Calculated properties

When ilmenite-type MnNiO3 is calculated with DFT-PBEsol, the max. atomic spin moment ms is 2.449 μ_B. In the lab, MnNiO3 (R-3) shows an ordered moment of 2.2 μB (for Mn, neutron diffraction).
We ran DFT (LDA) on orthorhombic WMoTe4 [Pmn21, no. 31] and found that its electronic DOS in a window of about ±0.4 eV centered on the Fermi energy is 0.340 states/eV per atom.
When a neutral titanium interstitial in LT-TiPtGe (48-atom cell, chemical potentials of the pure elements) is calculated with DFT (LDA) (remark: doubtful: it includes the strain energy of another functional's geometry), the formation enthalpy is 0.94 eV.
When neutral antisite nickel on the germanium sublattice (next to 3 Ir, 1 Ni and 5 Pd) in monoclinic IrPd2NiGe2 [P21/m, no. 11] (24-atom cell, chemical potentials of the pure elements) is calculated with DFT-PBE, the formation enthalpy is 2.07 eV.